Calculated properties

Q: What does AM05 give for Hf2ZrTaO8 in Amm2 (remark: doubtful)?
A: The N(E) within ~0.4 eV of EF is 0.321 states/eV per atom.

Q: What does r2SCAN+rVV10 give for tetragonal Fe8Co7Ni in P4/mmm, #123 (-1% biaxial strain in the (001) plane)?
A: The N(E) within ~0.4 eV of EF is 0.495 states/eV per atom, the near-EF spin polarization is -53.73 % and the max. atomic spin moment ms is 3.048 μB.

Task: estimate the PBE+D3(BJ) result for trigonal W2Re2S3Se5 in P3m1, #156.
Answer: N(E) within ~0.4 eV of EF 0.432 states/eV per atom

Q: What does DFT (PBE) give for trigonal Sn2Si in P3m1, #156?
A: The N(E) within ~0.4 eV of EF is 0.174 states/eV per atom.

Task: estimate the r2SCAN+rVV10 result for TiRu3O8 in C2/m.
Answer: N(E) within ~0.4 eV of EF 0.640 states/eV per atom

Q: What does rev-vdW-DF2 give for orthorhombic NbW3S8 in Imm2, #44?
A: The N(E) within ~0.4 eV of EF is 0.278 states/eV per atom.

Task: estimate the LDA (VWN) result for rhombohedral Ti3TaCo12 in R-3m, #166.
Answer: N(E) within ~0.4 eV of EF 1.227 states/eV per atom

Q: What does r2SCAN meta-GGA give for CaPdCoSb2 in I-4m2 (on the lattice of CaPdCoAs2)?
A: The N(E) within ~0.4 eV of EF is 0.417 states/eV per atom and the max. atomic spin moment ms is 1.298 μB.